Simulation summary

Task: estimate the hybrid DFT (HSE06) result for W on Be's site in wurtzite BeO (P63mc).
Answer: shortest W–O bond length, q = -2 1.85 Å, W dopant offset from the lattice site at q = -2 0.51 Å, shortest W–O bond length, q = -3 1.92 Å, W dopant offset from the lattice site at q = -3 0.38 Å, shortest W–O bond length, q = -4 2.01 Å and W dopant offset from the lattice site at q = -4 0.32 Å

Q: What does DFT (r2SCAN) give for an O atom (bonded to 1 Ga and 3 Zn; 2.91 Å from the defect) at an O vacancy with one H 2.1 Å away (charge -1; as H on metal; the missing O was bonded to 2 Ga and 1 Zn; the metals nearest to the vacant site are Ga at 1.4 Å, Ga at 1.4 Å, Zn at 2.1 Å, In at 3.1 Å and Zn at 3.1 Å) in amorphous In-Ga-Zn-O (In:Ga:Zn = 1:1:2) (remark: not checked against measurements; a learned potential made the glass; metals trap two of the electrons, and in HSE06 such forms are almost never as stable as charge +1; without the cell's charged background, about 0.2 eV higher per unit of positive charge; with the core hole its sign may differ)?
A: The initial-state O 1s core-level binding energy shift relative to the O average in the defect-free film is 0.24 eV and the initial-state O 1s core-level binding energy shift relative to the same atom in the defect-free structure is 0.33 eV.

Q: What does DFT (r2SCAN) give for bulk Ge (Fd-3m) containing Zn_Ge defects at a site fraction of 0.781% (3.4×10²⁰ cm⁻³) (periodic charge-neutral doping, pristine r2SCAN lattice constants, SOC not included, using the L-valley conduction band edge) (remark: the same calculation in HSE06 missed its lab check)?
A: The blue shift of the absorption edge is 0.520 eV.

Q: What does rev-vdW-DF2 give for inward migration of atomic nitrogen at the (111) surface of iridium (1.7 × 10¹⁴ N atoms/cm², migration from the most favorable site no deeper than 2.15 Å to the most favorable one 2.15–4.3 Å deep) (remark: not checked against measurements; not the effective barrier, as the route passes a lower minimum that would trap the atom)?
A: The saddle-point energy relative to the initial site, ZPE not included is 3.45 eV.

Q: What does DFT (r2SCAN) give for an O atom (bonded to 4 In; 2.89 Å from the defect) at an O vacancy holding one H (charge -1; as H on metal; the missing O was bonded to 2 In and 2 Zn; nearest metals Zn at 1.7 Å, Zn at 2.0 Å, In at 2.3 Å, In at 2.4 Å and Ga at 3.5 Å) in amorphous In-Ga-Zn-O (In:Ga:Zn = 5:1:3) (remark: not checked against measurements; a learned potential made the glass; it may ionize in a larger cell; metals trap two of the electrons, and in HSE06 such forms are almost never as stable as charge +1; without the cell's charged background, about 0.2 eV higher per unit of positive charge; with the core hole its sign may differ)?
A: The initial-state O 1s core-level binding energy shift relative to the O average in the defect-free film is 0.44 eV and the initial-state O 1s core-level binding energy shift relative to the same atom in the defect-free structure is 0.18 eV.

Q: What does optB88-vdW//rev-vdW-DF2 give for the reaction Co(iPr-dad)2* → Co(iPr-dad)* + iPr-dad* on Si-terminated CoSi2(111) precovered with 5.4 Cl per nm² (1.49 nm² cell, iPr-dad: 1,4-diisopropyl-1,4-diazabutadiene) (remark: the same calculation in rev-vdW-DF2 missed its lab check on clean surfaces' barriers; DFT didn't follow the whole path)?
A: The activation energy from the adsorbed reactant is 2.02 eV and the transition-state energy relative to the gas-phase reactant is -0.65 eV.

Q: What does LAK on r2SCAN geometries give for an In atom (bonded to 5 O and 1 H; to 5 O without the defect; 1.88 Å from the defect) at interstitial H (charge -1; as H on metal; nearest metals Zn at 1.6 Å, In at 1.9 Å, Zn at 2.2 Å, Zn at 3.1 Å and In at 3.2 Å) in a-InZnO (In:Zn = 1:5) (remark: such values missed their lab check, which had only other elements; a learned potential made the glass; usually not the lowest form at this charge; includes a lasting rearrangement of the glass)?
A: The ¹¹⁵In quadrupolar coupling constant C_Q is 153 MHz.

Task: estimate the DFT (r2SCAN) result for interstitial O at the As core of the 30° Shockley partial in GaAs (F-43m) (Burgers vector 1/6⟨112⟩, line along ⟨110⟩, glide plane (111), core structure: glide set, with its core atoms paired along the line, one defect per 16.0 Å of line) (remark: this method missed its lab check in Si).
Answer: E_b to the dislocation (q = 0, E_b > 0 attractive) 0.81 eV and E_b to the dislocation (q = -2, E_b > 0 attractive) 1.73 eV

Task: estimate the ωB97M-V//ωB97X-D3(BJ) result for the gas-phase protolysis Ru(C2H5)Cp(CO)2 + CH3CH2OH → Ru(CH3CH2O)Cp(CO)2 + C2H6 (remark: this method missed its lab check on transition metals' reaction enthalpies).
Answer: H(products) − H(reactants) at 298 K 8.7 kJ/mol, reaction Gibbs free energy (T = 100 °C, p = 1 bar) 16.9 kJ/mol, reaction Gibbs free energy (T = 200 °C, p = 1 bar) 19.7 kJ/mol, reaction Gibbs free energy (T = 300 °C, p = 1 bar) 22.6 kJ/mol and reaction Gibbs free energy (T = 400 °C, p = 1 bar) 25.7 kJ/mol

Task: estimate the DFT (r2SCAN) result for N_O–Si_Al in theta-Al2O3 (charge +1, at a 3-fold site of O, C1 symmetry, atom: the defect's N, with 1 Si and 2 Al as neighbours).
Answer: on-site IFC along the stiffest principal axis (rest of the lattice fixed) 33.7 eV/Å², intermediate principal value of the onsite force-constant tensor Φ_ii (all other atoms clamped) 23.1 eV/Å² and minimum principal value of the onsite force-constant tensor Φ_ii (all other atoms clamped) 9.21 eV/Å²

Q: What does DFT (r2SCAN) give for the Sc_Si defect in Pd2Si (P-62m, hexagonal) (most stable of the symmetry-inequivalent sites) (remark: not checked against measurements)?
A: The heat of solution of scandium (references: bulk Sc and bulk Si) is -0.35 eV.

Task: estimate the LAK on r2SCAN geometries result for an O atom (bonded to 2 In and 2 Zn; 3.03 Å from the defect) at an O vacancy (charge 0; the missing O was bonded to 4 Zn; nearest metals Zn at 1.5 Å, Zn at 1.6 Å, Zn at 1.7 Å, Zn at 2.9 Å and Zn at 3.2 Å) in amorphous In-Ga-Zn-O (In:Ga:Zn = 5:1:6) (remark: such values missed their lab check; a learned potential made the glass).
Answer: ¹⁷O quadrupole coupling C_Q (eQV_zz/h) 3.63 MHz